Simulation summary

an optimally tuned hybrid (PBE-based, with a spin-orbit correction) predicts that kyawthuite (BiSbO4) has a calculated difference between the minimum direct gap and the fundamental gap with the optimally tuned hybrid functional of 0.21 eV.
an optimally tuned hybrid (PBE-based) gives B-type Sc2O3 [C2/m] a calculated difference between the minimum direct gap and the fundamental gap with the optimally tuned hybrid functional of 0.29 eV, a tuned SR EXX fraction of 25.2 % and a spatial spread of the Wannier orbital on which the hybrid functional is tuned of 1.12 Å².
an optimally tuned hybrid (PBE-based, with a spin-orbit correction) predicts that Mg3TeSe2 [No. 9] has a calculated difference between the minimum direct gap and the fundamental gap with the optimally tuned hybrid functional of 0.00 eV.
an optimally tuned hybrid (PBE-based, with a spin-orbit correction) predicts that Cd(SH)Br [P63mc] has a calculated difference between the minimum direct gap and the fundamental gap with the optimally tuned hybrid functional of 0.03 eV.
an optimally tuned hybrid (PBE-based, with a spin-orbit correction) gives In2Ga3As3S3 [No. 25] a calculated difference between the minimum direct gap and the fundamental gap with the optimally tuned hybrid functional of 0.00 eV.
an optimally tuned hybrid (PBE-based) gives Nd3AgGeSe7 [P63] (remark: 4f levels left out) a calculated difference between the minimum direct gap and the fundamental gap with the optimally tuned hybrid functional of 0.02 eV, a tuned SR EXX fraction of 29.6 % and a spatial spread of the Wannier orbital on which the hybrid functional is tuned of 2.90 Å².
an optimally tuned hybrid (PBE-based) predicts that KErTe2 [No. 166] (remark: 4f levels left out) has a calculated difference between the minimum direct gap and the fundamental gap with the optimally tuned hybrid functional of 1.14 eV, a tuned SR EXX fraction of 38.1 % and a spatial spread of the Wannier orbital on which the hybrid functional is tuned of 3.18 Å².
an optimally tuned hybrid (PBE-based, with a spin-orbit correction) predicts that Cu6As4S9 [No. 1] has a calculated difference between the minimum direct gap and the fundamental gap with the optimally tuned hybrid functional of 0.04 eV.